First-principles data

Formula & Space group & System & Functional & Remark & Result \\
\hline
pseudomorphic Al0.25Ga0.75N on GaN(0001) & - & N atom (bonded to 4 Ga at 1.94 to 1.96 Å; 3.2 Å from the defect's centre; 6.1 Å into the GaN from the interface at the N face (000-1) of GaN) at an N vacancy (charge 0; spin moment 1 μB; 6.2 Å into the GaN from the interface at the N face (000-1) of GaN) in a stack & PBEsol ΔSCF on HSE06 geometries & atoms' shifts narrowly missed their lab check; one small model of the interface; the alloy is an ordered stand-in & initial-state part of the N 1s shift (relative to the mean line inside the GaN without the defect) 0.03 eV; final-state (screening) part of the N 1s shift (relative to the mean line inside the GaN without the defect) -0.16 eV \\
gaseous YCl3(AsH3) & - & name: (arsine)trichloroyttrium & binary-encounter-Bethe (BEB) theory on G0W0 levels//ωB97X-D3(BJ) & not checked against measurements & total electron-impact ionization cross section at 100 eV 18.8 Å²; total electron-impact ionization cross section at 200 eV 14.3 Å²; total electron-impact ionization cross section at 500 eV 8.09 Å²; total electron-impact ionization cross section at 1000 eV 4.83 Å² \\
the gas-phase addition MoO2Cl2 + SiH3N(CH3)2 → MoO(N(CH3)2)(SiH3O)Cl2 & - & - & PW6B95-D3(BJ)//ωB97X-D3(BJ) & not checked against measurements & activation enthalpy at 298 K (from separated reactants, singlet path) 5.7 kJ/mol \\
non-crystalline Hf2Si2O5N2 & - & reaction Hf-O + H2 → Hf-H + H-O of one molecule with one Hf-O bond, at one 2.11 Å bond picked as typical, with the attacked Hf bonded to 4 O and 2 N, and the leaving O to 1 Si and 2 Hf at angles of 97° and 100° to the bond & r2SCAN+rVV10 & a learned potential made the glass; other bonds change too & zero-point correction to the energy of the molecule beside the bond before it reacts (relative to the free gas and the empty glass) 0.20 eV; zero-point correction to the transition-state energy (relative to the free gas and the empty glass) 0.18 eV \\
bare TiN(100) & - & ordered monolayer of the carboxylic acid C7H5F9O2 (R-COOH → RCOO* + ½ H2, R = 1H,1H,2H,2H-perfluorohexyl), 3.74 molecules per nm², 2 per cell & rev-vdW-DF2 & not checked against measurements & reaction energy per molecule (from the uncoated surface and the gas, negative if favourable) -2.59 eV; reaction energy per area (from the uncoated surface and the gas, negative if favourable) -9.7 eV/nm²; work function of the uncoated surface 3.20 eV \\
ordered Hf0.5Zr0.5O2 & Pc, #7 & N incorporated on the O sublattice next to N incorporated on the O sublattice, polar orthorhombic phase, Hf and Zr in alternate (001) planes, charge +3, spin 1/2, on the O site with 2 Hf and 1 Zr at a mean 2.11 Å and the O site with 2 Hf and 2 Zr at a mean 2.19 Å, about C1 symmetry, nucleus: N with 1 N at 1.17 Å, 2 Hf at 2.26 to 2.70 Å and 1 Zr at 2.42 Å, part of the defect and with the most spin & r2SCAN on HSE06 geometries & in a test radical the isotropic part was over 25% off the all-electron value & isotropic ¹⁴N hyperfine coupling a 19.0 MHz; axial ¹⁴N hyperfine coupling b (A∥ = a + 2b) 24.5 MHz \\
cubic Sc2O3 & Ia-3 & interstitial H, net spin 1 μB at charge 0 and 0 μB at charge -1 & HSE & one charge is never the lowest (negative U); from an extrapolated curve; such barriers missed their lab check, and real ones can be far lower & classical capture barrier from the configuration-coordinate curves (hole capture at charge -1) 0.12 eV \\
H3O⁺-assisted Si–O bond cleavage by H3PO4 in the low-k organosilicate cluster model Si(CH3)2(OH)-OSiH3 in aqueous solution & - & 3 further explicit waters, etchant at 1 mol/L, its parts already together, direct path with no adduct & ωB97M-V/SMD//B3LYP-D4 & this method missed its lab check; the change with temperature is unreliable & Gibbs energy barrier at 80 °C (largest rise from the reactants or any minimum reached first) 99.8 kJ/mol; log10 of the Eyring rate per bond in s⁻¹ (80 °C, 1 mol/L of preassociated etchant) -1.9; Gibbs energy barrier at 160 °C (largest rise from the reactants or any minimum reached first) 117.0 kJ/mol; log10 of the Eyring rate per bond in s⁻¹ (160 °C, 1 mol/L of preassociated etchant) -1.2 \\
polar Pca2₁ phase of HfO2 with 12.5 cat.% Ce & - & (001) film at +2% biaxial strain, one quasi-random Hf28Ce4O64 cell, uniform polarization reversal with the polar and spacer layers swapping roles & r2SCAN+rVV10 & - & volume per cation site (at the transition state) 35.30 Å³; computed band gap (at the transition state) 2.31 eV \\
amorphous mixed oxide of indium, gallium and zinc in the atomic proportions 4:1:1 & - & O atom (bonded to 2 In and 1 Ga; to 3 In and 1 Ga without the defect; 2.90 Å from the defect) at an O vacancy holding two H (charge +2; as one H on metal and a hydroxyl; the missing O was bonded to 3 In; nearest metals In at 2.1 Å, In at 2.1 Å, In at 2.2 Å, In at 3.0 Å and In at 3.5 Å) & HSE06 on r2SCAN geometries & such values missed their lab check; a learned potential made the glass; the structure isn't a minimum in HSE06 & quadrupole coupling C_Q of ¹⁷O 3.76 MHz \\
loss of SiH3 from adsorbed SiH3CH3, giving CH3* and SiH3*, on Si-terminated NbSi2(10-12) already carrying 3.9 N(CH3)2 per nm² & - & 1.53 nm² cell & RPBE//rev-vdW-DF2 & an adsorbed state may be short-lived; the surface itself rearranges; the layer rearranges into a higher form than its reference, and a lower one may exist; the reactant is unbound in this method, so this means little & activation barrier from the adsorbed reactant 2.94 eV \\
a-InGaO (In:Ga = 2:1) & - & O atom (neighbours Ga at 1.92 Å (which has 6 O), Ga at 1.97 Å (5 O), In at 2.06 Å (5 O); 2.52 Å from the defect) at an O vacancy (charge 0; the missing O was bonded to 2 In and 1 Ga; nearest metals Ga at 1.5 Å, In at 1.9 Å, In at 2.4 Å, In at 3.2 Å and Ga at 3.3 Å) & r2SCAN ΔSCF & not checked against measurements; a learned potential made the glass & core-level O 1s binding-energy shift (relative to its element's mean in the defect-free film) -0.32 eV \\